DFT results

When NMe3 adsorbed on W(110), with half a layer of O in threefold hollows (2×1) (adsorbed as the whole molecule, 0.88 per square nanometre) is calculated with rev-vdW-DF2, the shortest bond from adsorbate N to surface W is 2.69 Å.

When CH<sub>3</sub>CCH<sub>2</sub>* → CH<sub>2</sub>CCH<sub>2</sub>* + H* on Co(0001) is calculated with harmonic transition-state theory on optB88-vdW//rev-vdW-DF2 (remark: the same calculation in rev-vdW-DF2 missed its lab check on barriers), the log10 of the forward rate coefficient in s⁻¹ at 200 °C is 7.7, the log10 of the forward rate coefficient in s⁻¹ at 300 °C is 8.6 and the log10 of the forward rate coefficient in s⁻¹ at 400 °C is 9.3.

When the dissociation of adsorbed Al(CH3)Cl2 into adsorbed AlCl2 and CH3 on the Al-terminated RuAl(100) surface is calculated with RPBE//rev-vdW-DF2 (remark: this method puts whole depositions too far uphill), the reaction energy at infinite separation of the adsorbed species is 0.60 eV.

When wurtzite-type AlN with lithium substituted on 4.17% and hafnium on 8.33% of the cation sites (stress-free, Al<sub>42</sub>Hf<sub>4</sub>Li<sub>2</sub>N<sub>48</sub> SQS supercell, one configuration) is calculated with GGA-PBEsol, the c-axis longitudinal acoustic velocity with piezoelectric stiffening is 8.91 km/s.

We ran LDA on rocksalt-structured SrO (stress-free, space group Fm-3m, pseudocubic axes a ≤ b ≤ c, single domain at 0 K and fixed strain) (remark: not checked against measurements) and found that its secant permittivity along c between ±1 MV/cm is 18.7, its P<sub>ind</sub> along c (E = 1 MV/cm) is 1.57 μC/cm² and its stored energy density ∫E dP from 0 to 1 MV/cm along c is 0.79 J/cm³.

We ran r2SCAN ΔSCF on r2SCAN+rVV10 geometries on a Cl atom (in ClHf; bonded to Hf) of the adsorbed product of the step O-H* + (O)2HfCl2* → (O)3HfCl* + HCl (earlier: HfCl4 binds at O-H and loses Cl as HCl, then the grafted group loses Cl as HCl to another O-H) on amorphous SiO<sub>2</sub> bearing 4.1 OH groups per square nanometer (surface coverage 0.69 nm⁻²) (remark: its lab check passed, but had no case like this; one small patch, and a learned potential made the glass; the surface is metastable, as it has a lower form; the product may have lower forms) and found that its E<sub>B</sub>(Cl 2p3/2) (adsorbate-free surface E<sub>vac</sub> = 0, calibrated to one experimental line) is 205.25 eV.

When gaseous ReO3(OMe)⁺ (doublet, cation of: methoxotrioxorhenium) is calculated with ωB97X-D3(BJ), the Re partial atomic charge (Hirshfeld) is 1.11 e, the algebraically smallest Hirshfeld (stockholder) charge on one oxygen atom bound solely to the central rhenium is -0.15 e, the highest Hirshfeld atomic charge of a terminal oxygen bound to the central rhenium is -0.02 e, the charge on the MeO ligand from Hirshfeld population analysis is 0.19 e, the Hirshfeld spin population on the Re atom is -0.06 and the minimum spin population (Hirshfeld) of a terminal oxygen atom bound to the central rhenium is 0.03.

We ran RPBE//rev-vdW-DF2 on CHCO* → CHC* + O* on Ir(111) and found that its transition-state energy relative to the adsorbed reactant is 2.25 eV.

When the 12 O atoms (those within 4 Å of the defect) at an O vacancy holding one H (charge +1; as H on metal; the missing O was bonded to 3 In; nearest metals In at 2.2 Å, In at 2.2 Å, In at 2.3 Å, In at 3.8 Å and In at 3.8 Å) in amorphous In2O3 is calculated with r²SCAN (remark: not checked against measurements; a learned potential made the glass; without the cell's charged background, about 0.2 eV higher per unit of positive charge), the mean initial-state chemical shift in O 1s binding energy with respect to the same sites in the defect-free host is 0.14 eV.

When a free-standing 0.66 nm thick (100) film of CoSi (P213) (12 atomic layers, both faces Co/Si-terminated and cut 0.87 Å above the next Co/Si layer, with 5.2 N atoms/nm² adsorbed in an ordered layer on the top face, 300 K, current along the more conductive in-plane <100> axis) is calculated with r²SCAN (remark: not checked against measurements; magnetic here, unlike the bulk, perhaps spuriously; functionals differ widely on its moments), the width-normalized ballistic conductance at ΔE<sub>F</sub> = -0.2 eV is 2.52 G₀/nm, the width-normalized ballistic conductance at ΔE<sub>F</sub> = -0.1 eV is 2.43 G₀/nm, the width-normalized ballistic conductance at ΔE<sub>F</sub> = +0.1 eV is 2.25 G₀/nm and the width-normalized ballistic conductance at ΔE<sub>F</sub> = +0.2 eV is 2.61 G₀/nm.

When Al2O3 (R-3c) (corundum-type structure, in shear on (11-20) along [1-100], other stresses relaxed) is calculated with HSE06 on r2SCAN geometries (remark: past the first instability in r2SCAN; on a coarse k-mesh that may miss the band edges), the bandgap at the r2SCAN peak stress is 7.13 eV.

When CdI2-type rhodium ditelluride (r2SCAN-relaxed structure) is calculated with r2SCAN + SOC + Boltzmann transport with a constant mean free path (remark: the same calculation in r2SCAN missed its lab check; without dispersion, so weakly bound layers or chains may lie too far apart), the weak-field ordinary Hall coefficient at 295 K with the magnetic field along the a axis is 1.08 ×10⁻¹⁰ m³/C, the low-field ordinary Hall coefficient R<sub>H</sub> at 295 K for B ∥ c is 3.31 ×10⁻¹⁰ m³/C and the orientation-averaged normal Hall coefficient at 295 K (low field, negative for n-type conduction) is 1.82 ×10⁻¹⁰ m³/C.

When H_ad–Ti_Mo complex, free-standing 2H-phase MoS<sub>2</sub> single layer is calculated with r2SCAN+rVV10 (remark: the same atoms are lower as another defect; not checked against measurements), the formation energy when neutral (from hcp Ti, H2 gas and bcc Mo) is -0.11 eV.

When an S atom (bonded to 3 Mo at 2.38 to 2.41 Å and 1 Hf at 2.92 Å; 1.5 Å into the monolayer MoS2 from the interface) in a stack of amorphous HfO2 on monolayer MoS2 is calculated with HSE06 ΔSCF on HSE06+D3(BJ) geometries (remark: atoms' shifts narrowly missed their lab check; one small model of the interface), the core-level S 2p binding-energy shift (relative to the mean line inside the monolayer MoS2) is 0.32 eV.

We ran HSE06 on r2SCAN geometries on an In atom (bonded to 5 O and 1 H; to 6 O without the defect; 1.95 Å from the defect) at an O vacancy holding one H (charge +1; as H on metal; the missing O was bonded to 3 In and 1 Ga; nearest metals In at 1.9 Å, In at 2.1 Å, Ga at 2.4 Å, In at 2.4 Å and Ga at 3.3 Å) in non-crystalline InGaZnO<sub>4</sub> (remark: such values missed their lab check, which had only other elements; a learned potential made the glass; includes a lasting rearrangement of the glass) and found that its quadrupole coupling constant C_Q of ¹¹⁵In is 238 MHz.

We ran r²SCAN on the Σ73 (981)[-111] symmetric tilt grain boundary in bcc Mo (remark: not checked against measurements) and found that its work of separation of the interface is 4.78 J m-2.